Relaxed structures from a DFT study of Al on C's site at the 90° Shockley partial in C (Fd-3m)

They can include metastable forms and reference structures, such as a clean host or a free molecule. Learned potentials proposed many of the starting structures, and made any amorphous part.

The defect in the dipole's cell (AlC575, charge +1), relaxed in r2SCAN:
576
Lattice="12.3639 -12.4029 0.0097 13.8274 12.4029 -0.0127 0 0 10.0687" pbc="T T T"
C 12.92 -10.568 0.024
C 14.333 -10.04 0.022
C 9.917 -8.508 0.019
C 14.274 -8.499 0.014
C 11.365 -7.987 0.016
C 15.695 -7.973 0.008
C 6.924 -6.452 0.014
C 15.678 -6.453 0.003
C 11.34 -6.435 0.011
C 8.399 -5.916 0.006
C 12.796 -5.927 0.008
C 12.813 -4.383 0.004
C 5.4 -3.846 0.006
C 9.898 -3.838 0.005
C 22.781 -2.371 0.022
C 9.959 -2.286 0.006
C 19.975 -2.072 0.029
C 2.353 -1.814 0.022
C 11.477 -1.789 0.003
C 24.031 -0.275 0.026
C 2.19 -0.248 0.04
C 11.629 -0.245 0.013
C 22.523 0.24 0.026
C 0.699 0.266 0.028
C 4.979 0.315 0.049
C 13.259 1.805 0.001
C 22.363 1.803 0.023
C 4.833 1.889 0.008
C 9 1.928 0.015
C 19.325 2.218 0.023
C 14.753 2.31 -0.004
C 23.81 2.343 0.013
C 10.434 2.377 0.003
C 19.29 3.813 0.019
C 10.488 3.902 0.002
C 14.823 3.857 0
C 11.934 4.398 0.001
C 16.31 4.361 0.001
C 20.774 4.369 0.01
C 11.952 5.932 0.003
C 16.322 5.92 0.002
C 9.074 6.438 0.007
C 13.398 6.444 0.002
C 17.792 6.443 0.005
C 9.062 7.952 0.017
C 13.375 7.987 0.004
C 17.766 8.01 0.001
C 10.477 8.489 0.01
C 14.815 8.508 0.004
C 14.747 10.055 0.006
C 11.823 10.562 0.01
Al 19.583 -0.292 0.077
C 8.777 0.447 0.171
C 7.274 0.457 0.842
C 6.947 1.942 1.138
C 7.662 -3.809 1.235
C 16.463 -2.407 1.249
C 7.673 -2.231 1.204
C 17.91 -1.956 1.243
C 9.264 -1.738 1.248
C 17.959 -0.466 1.204
C 15.297 0.234 1.233
C 15.46 1.778 1.247
C 17.001 2.27 1.248
C 8.329 2.474 1.246
C 5.48 4.45 1.229
C 10.75 -10.575 1.284
C 12.176 -10.047 1.281
C 12.109 -8.502 1.276
C 16.423 -8.477 1.261
C 9.167 -7.996 1.279
C 13.543 -7.985 1.272
C 17.836 -6.45 1.25
C 9.139 -6.432 1.27
C 13.521 -6.445 1.267
C 19.28 -5.966 1.261
C 6.183 -5.932 1.273
C 10.608 -5.916 1.27
C 14.963 -5.938 1.263
C 19.278 -4.469 1.267
C 10.619 -4.36 1.267
C 14.977 -4.41 1.26
C 6.17 -4.343 1.262
C 20.705 -3.957 1.303
C 12.102 -3.86 1.265
C 16.422 -3.927 1.254
C 20.667 -2.44 1.318
C 3.125 -2.321 1.279
C 12.168 -2.315 1.264
C 22.043 -1.873 1.293
C 4.586 -1.761 1.286
C 13.659 -1.813 1.257
C 13.794 -0.269 1.251
C 21.841 -0.328 1.315
C 4.434 -0.201 1.347
C 9.517 -0.189 1.309
C 2.888 0.291 1.31
C 10.975 0.283 1.279
C 24.727 0.258 1.272
C 11.105 1.832 1.265
C 2.711 1.852 1.273
C 12.571 2.33 1.26
C 21.6 2.311 1.295
C 4.099 2.399 1.261
C 17.046 3.831 1.255
C 12.64 3.873 1.259
C 21.53 3.866 1.275
C 8.347 3.958 1.254
C 18.544 4.335 1.273
C 9.785 4.427 1.259
C 14.107 4.379 1.258
C 9.796 5.939 1.263
C 14.125 5.926 1.259
C 18.54 5.925 1.264
C 11.231 6.448 1.261
C 15.587 6.441 1.259
C 11.211 7.98 1.264
C 15.562 7.995 1.261
C 12.637 8.501 1.262
C 17.018 8.528 1.261
C 12.573 10.044 1.263
C 13.991 10.572 1.263
C 13.846 12.141 1.265
C 20.121 1.745 1.382
C 20.278 0.256 1.706
C 7.371 -0.159 2.317
C 17.464 0.167 2.439
C 6.206 2.466 2.434
C 12.926 -10.566 2.54
C 14.337 -10.036 2.539
C 9.922 -8.508 2.539
C 14.277 -8.496 2.531
C 11.369 -7.985 2.535
C 15.7 -7.973 2.525
C 6.924 -6.452 2.534
C 11.342 -6.435 2.529
C 15.684 -6.449 2.521
C 8.397 -5.913 2.525
C 12.799 -5.926 2.526
C 17.121 -5.947 2.514
C 12.816 -4.382 2.523
C 17.132 -4.438 2.517
C 8.397 -4.333 2.514
C 18.572 -3.969 2.521
C 14.279 -3.881 2.519
C 5.432 -3.816 2.526
C 9.892 -3.831 2.526
C 18.59 -2.481 2.529
C 22.799 -2.385 2.538
C 9.943 -2.275 2.529
C 14.344 -2.341 2.515
C 5.387 -2.219 2.517
C 15.812 -1.85 2.506
C 2.347 -1.816 2.533
C 11.471 -1.785 2.528
C 7.02 -1.697 2.451
C 15.947 -0.307 2.488
C 24.063 -0.279 2.523
C 2.186 -0.247 2.544
C 11.623 -0.243 2.541
C 22.566 0.24 2.537
C 0.707 0.267 2.532
C 13.121 0.26 2.523
C 17.707 1.721 2.502
C 13.263 1.805 2.516
C 22.385 1.805 2.544
C 4.808 1.938 2.527
C 8.968 1.878 2.514
C 14.758 2.309 2.509
C 23.822 2.345 2.535
C 10.419 2.354 2.52
C 10.479 3.892 2.517
C 14.826 3.857 2.512
C 6.202 3.961 2.47
C 7.633 4.45 2.505
C 11.931 4.391 2.517
C 16.314 4.361 2.513
C 20.773 4.368 2.534
C 7.637 5.949 2.515
C 11.95 5.928 2.517
C 16.325 5.924 2.515
C 9.078 6.439 2.524
C 13.397 6.441 2.517
C 17.799 6.45 2.519
C 9.068 7.948 2.536
C 13.375 7.985 2.518
C 17.777 8.027 2.516
C 10.486 8.482 2.524
C 14.814 8.506 2.518
C 14.746 10.052 2.519
C 11.838 10.558 2.52
C 19.972 -1.939 2.633
C 8.824 0.318 2.551
C 19.31 2.228 2.584
C 19.284 3.817 2.551
C 5.028 0.443 2.7
C 19.751 -0.436 2.979
C 6.52 0.451 3.377
C 18.171 -0.438 3.6
C 6.85 1.929 3.67
C 5.485 4.449 3.749
C 10.757 -10.578 3.803
C 12.181 -10.048 3.801
C 12.111 -8.501 3.794
C 16.423 -8.469 3.788
C 9.168 -7.996 3.797
C 13.546 -7.982 3.79
C 9.14 -6.433 3.787
C 13.524 -6.442 3.785
C 17.843 -6.445 3.77
C 19.284 -5.955 3.781
C 6.181 -5.932 3.789
C 10.608 -5.916 3.786
C 14.968 -5.932 3.78
C 19.29 -4.452 3.788
C 10.621 -4.361 3.783
C 14.986 -4.4 3.778
C 6.168 -4.346 3.782
C 20.724 -3.959 3.812
C 12.103 -3.859 3.781
C 16.435 -3.908 3.773
C 7.658 -3.81 3.771
C 20.716 -2.452 3.845
C 16.491 -2.38 3.77
C 3.115 -2.33 3.785
C 12.173 -2.315 3.78
C 7.665 -2.227 3.752
C 17.934 -1.925 3.754
C 22.095 -1.888 3.799
C 4.554 -1.762 3.782
C 13.662 -1.811 3.773
C 9.225 -1.738 3.808
C 13.803 -0.266 3.771
C 21.985 -0.305 3.801
C 4.285 -0.193 3.844
C 15.299 0.237 3.753
C 2.839 0.286 3.812
C 10.927 0.29 3.813
C 24.751 0.254 3.784
C 11.097 1.832 3.783
C 15.457 1.782 3.763
C 2.708 1.857 3.791
C 12.57 2.328 3.775
C 16.986 2.277 3.757
C 21.607 2.311 3.816
C 4.101 2.415 3.788
C 8.293 2.392 3.756
C 17.039 3.837 3.769
C 8.331 3.92 3.763
C 12.64 3.872 3.774
C 21.536 3.864 3.795
C 18.534 4.35 3.788
C 9.777 4.407 3.774
C 14.107 4.378 3.772
C 9.793 5.927 3.778
C 14.126 5.925 3.775
C 18.535 5.93 3.78
C 11.233 6.437 3.775
C 15.586 6.438 3.775
C 11.217 7.966 3.778
C 15.561 7.992 3.775
C 12.643 8.495 3.777
C 17.013 8.524 3.775
C 12.584 10.038 3.779
C 14 10.57 3.779
C 13.865 12.14 3.778
C 9.371 -0.194 3.855
C 20.153 1.733 3.883
C 20.54 0.173 4.062
C 6.427 -0.179 4.832
C 17.541 0.195 4.937
C 14.279 -8.494 5.049
C 15.702 -7.965 5.043
C 11.341 -6.436 5.046
C 15.688 -6.439 5.038
C 8.396 -5.919 5.042
C 12.799 -5.924 5.043
C 17.128 -5.935 5.03
C 12.817 -4.38 5.039
C 17.144 -4.416 5.032
C 8.4 -4.343 5.029
C 14.282 -3.876 5.034
C 18.591 -3.933 5.041
C 5.399 -3.845 5.04
C 9.896 -3.839 5.04
C 18.632 -2.403 5.047
C 22.825 -2.419 5.048
C 5.339 -2.291 5.031
C 9.959 -2.286 5.04
C 14.351 -2.332 5.03
C 11.477 -1.789 5.037
C 15.823 -1.838 5.018
C 6.795 -1.723 4.964
C 15.991 -0.294 4.986
C 24.099 -0.284 5.044
C 11.631 -0.244 5.045
C 22.657 0.195 5.031
C 13.12 0.26 5.029
C 17.704 1.74 4.998
C 13.261 1.806 5.031
C 4.833 1.889 5.042
C 9 1.928 5.049
C 14.755 2.311 5.025
C 6.208 2.446 4.966
C 10.434 2.376 5.036
C 19.273 3.824 5.048
C 10.489 3.901 5.035
C 14.823 3.857 5.03
C 6.198 3.951 4.998
C 7.632 4.439 5.019
C 11.936 4.397 5.034
C 16.308 4.361 5.03
C 20.762 4.362 5.046
C 7.638 5.941 5.025
C 11.955 5.929 5.036
C 16.321 5.921 5.033
C 9.08 6.433 5.039
C 13.4 6.441 5.035
C 17.789 6.446 5.037
C 13.379 7.984 5.037
C 17.765 8.011 5.034
C 10.499 8.464 5.036
C 14.818 8.506 5.037
C 14.751 10.052 5.04
C 11.854 10.545 5.04
C 12.929 -10.566 5.061
C 14.339 -10.037 5.057
C 9.918 -8.514 5.056
C 11.367 -7.987 5.053
C 6.922 -6.454 5.05
C 20.076 -1.941 5.14
C 2.356 -1.814 5.056
C 2.195 -0.247 5.076
C 0.711 0.266 5.064
C 4.978 0.315 5.084
C 22.386 1.772 5.065
C 19.268 2.241 5.065
C 23.821 2.338 5.056
C 9.074 7.942 5.052
C 8.777 0.446 5.205
C 20.412 -0.458 5.45
C 7.274 0.456 5.876
C 7.672 -2.231 6.238
C 21.907 -0.445 6.166
C 18.08 -0.328 6.228
C 6.948 1.941 6.171
C 10.76 -10.58 6.318
C 12.181 -10.048 6.317
C 12.111 -8.501 6.31
C 16.424 -8.475 6.295
C 9.153 -8.017 6.311
C 13.546 -7.982 6.306
C 9.131 -6.442 6.303
C 13.524 -6.441 6.301
C 17.84 -6.447 6.282
C 19.283 -5.966 6.291
C 6.18 -5.93 6.306
C 10.604 -5.921 6.304
C 14.968 -5.93 6.296
C 19.288 -4.468 6.298
C 10.617 -4.362 6.3
C 14.987 -4.396 6.291
C 6.168 -4.342 6.296
C 20.72 -3.98 6.336
C 12.101 -3.86 6.298
C 16.437 -3.902 6.286
C 7.661 -3.809 6.269
C 16.496 -2.365 6.279
C 3.125 -2.321 6.315
C 12.169 -2.313 6.296
C 17.943 -1.89 6.278
C 22.114 -1.945 6.309
C 4.586 -1.761 6.321
C 13.658 -1.81 6.287
C 9.264 -1.738 6.282
C 13.798 -0.265 6.28
C 9.517 -0.189 6.343
C 15.294 0.24 6.26
C 24.751 0.249 6.305
C 2.888 0.291 6.346
C 10.976 0.283 6.312
C 11.106 1.832 6.299
C 15.454 1.783 6.279
C 2.712 1.853 6.308
C 21.55 2.227 6.314
C 12.572 2.33 6.294
C 16.982 2.277 6.279
C 4.1 2.399 6.295
C 8.329 2.472 6.279
C 17.037 3.837 6.289
C 21.5 3.828 6.302
C 12.64 3.873 6.294
C 8.349 3.955 6.288
C 9.788 4.422 6.292
C 14.107 4.379 6.292
C 18.531 4.351 6.302
C 5.481 4.452 6.261
C 9.801 5.931 6.297
C 14.126 5.925 6.294
C 18.533 5.931 6.297
C 11.236 6.441 6.297
C 15.586 6.44 6.294
C 11.22 7.969 6.3
C 15.562 7.995 6.296
C 12.645 8.494 6.298
C 17.017 8.528 6.296
C 12.585 10.035 6.299
C 13.998 10.568 6.3
C 13.856 12.139 6.304
C 20.718 -2.487 6.369
C 4.434 -0.201 6.382
C 19.518 0.151 6.442
C 19.901 1.704 6.354
C 7.371 -0.159 7.351
C 17.119 -5.95 7.544
C 17.129 -4.441 7.543
C 8.395 -4.334 7.546
C 18.568 -3.979 7.543
C 14.278 -3.879 7.549
C 18.584 -2.494 7.54
C 14.344 -2.337 7.543
C 15.805 -1.845 7.533
C 7.02 -1.697 7.486
C 15.938 -0.292 7.52
C 24.041 -0.286 7.537
C 17.397 0.181 7.483
C 22.533 0.206 7.511
C 22.362 1.775 7.547
C 8.969 1.877 7.548
C 14.755 2.311 7.546
C 6.206 2.464 7.468
C 14.824 3.858 7.55
C 6.202 3.958 7.503
C 7.633 4.446 7.537
C 7.638 5.942 7.546
C 12.924 -10.568 7.576
C 14.336 -10.037 7.574
C 9.913 -8.517 7.567
C 14.276 -8.497 7.565
C 11.364 -7.99 7.566
C 15.699 -7.975 7.557
C 6.921 -6.454 7.563
C 15.683 -6.45 7.553
C 11.34 -6.438 7.561
C 8.394 -5.915 7.557
C 12.797 -5.927 7.558
C 12.815 -4.382 7.554
C 5.431 -3.816 7.56
C 9.891 -3.832 7.559
C 22.811 -2.399 7.576
C 9.943 -2.276 7.562
C 5.387 -2.219 7.552
C 19.972 -1.964 7.636
C 2.345 -1.817 7.571
C 11.47 -1.785 7.561
C 2.183 -0.248 7.584
C 11.623 -0.243 7.575
C 0.702 0.265 7.573
C 8.824 0.318 7.585
C 13.12 0.261 7.556
C 17.666 1.739 7.56
C 13.262 1.806 7.552
C 4.808 1.937 7.561
C 19.256 2.265 7.588
C 23.809 2.333 7.553
C 10.42 2.354 7.555
C 19.265 3.83 7.573
C 10.48 3.891 7.553
C 11.932 4.391 7.554
C 16.31 4.362 7.551
C 20.762 4.363 7.56
C 11.951 5.928 7.556
C 16.323 5.925 7.553
C 9.082 6.427 7.556
C 13.397 6.44 7.555
C 17.797 6.451 7.555
C 9.075 7.927 7.568
C 13.375 7.984 7.557
C 17.776 8.027 7.553
C 10.491 8.471 7.565
C 14.814 8.505 7.556
C 14.745 10.052 7.558
C 11.84 10.551 7.557
C 5.027 0.442 7.734
C 19.68 -0.463 7.833
C 6.52 0.451 8.411
C 18.113 -0.496 8.602
C 20.532 0.285 8.728
C 6.85 1.929 8.704
C 10.737 -10.581 8.832
C 12.17 -10.053 8.832
C 12.105 -8.505 8.826
C 16.421 -8.473 8.821
C 9.167 -7.993 8.825
C 13.541 -7.987 8.823
C 17.837 -6.454 8.8
C 9.141 -6.432 8.818
C 13.519 -6.447 8.817
C 19.28 -5.967 8.809
C 6.181 -5.934 8.822
C 10.608 -5.916 8.819
C 14.961 -5.94 8.812
C 19.279 -4.473 8.812
C 10.62 -4.361 8.816
C 14.977 -4.41 8.807
C 6.169 -4.347 8.816
C 20.717 -3.981 8.825
C 12.102 -3.86 8.813
C 16.418 -3.928 8.801
C 7.658 -3.81 8.805
C 16.466 -2.404 8.79
C 3.115 -2.33 8.821
C 12.171 -2.316 8.813
C 7.665 -2.227 8.786
C 17.893 -1.978 8.771
C 22.052 -1.877 8.826
C 4.554 -1.762 8.817
C 13.658 -1.813 8.805
C 9.225 -1.738 8.842
C 13.795 -0.267 8.808
C 21.911 -0.292 8.792
C 15.283 0.237 8.787
C 2.838 0.285 8.848
C 10.927 0.29 8.848
C 24.702 0.255 8.821
C 11.096 1.832 8.819
C 15.449 1.783 8.808
C 20.156 1.768 8.803
C 2.706 1.855 8.825
C 12.569 2.328 8.811
C 16.977 2.279 8.806
C 21.603 2.329 8.819
C 4.099 2.413 8.822
C 8.293 2.392 8.79
C 17.037 3.838 8.813
C 8.33 3.92 8.798
C 12.639 3.872 8.812
C 21.537 3.872 8.817
C 18.534 4.346 8.825
C 5.482 4.444 8.781
C 9.777 4.407 8.81
C 14.107 4.378 8.81
C 9.792 5.927 8.816
C 14.125 5.925 8.812
C 18.535 5.928 8.818
C 11.23 6.441 8.817
C 15.585 6.439 8.812
C 11.211 7.974 8.821
C 15.56 7.992 8.812
C 12.637 8.499 8.818
C 17.013 8.523 8.811
C 12.574 10.045 8.819
C 13.992 10.571 8.819
C 13.842 12.139 8.819
C 20.686 -2.483 8.857
C 4.284 -0.194 8.879
C 9.371 -0.194 8.889
C 6.427 -0.179 9.866
C 6.795 -1.723 9.998
C 15.951 -0.319 10.026
C 17.51 0.171 9.99
C 17.714 1.726 10.05
C 6.207 2.446 10.001
C 6.197 3.95 10.032
C 17.112 -5.957 10.062
C 17.118 -4.455 10.062
C 8.401 -4.342 10.063
C 18.548 -3.993 10.066
C 14.276 -3.884 10.068
C 18.572 -2.513 10.059
C 5.34 -2.291 10.065
C 14.34 -2.343 10.063
C 15.808 -1.859 10.052
C 13.117 0.259 10.066
C 7.631 4.44 10.054
C 7.635 5.942 10.061
